{"compound": "monoclinic Mg₄SiS₆", "space_group": "Cc, No. 9", "method": "r2SCAN", "remark": "signs depend on the cell's orientation", "e31 coefficient [C/m2]": -0.32, "e32 coefficient [C/m2]": -0.24, "e33 coefficient [C/m2]": 0.21, "e35 coefficient [C/m2]": 0.03}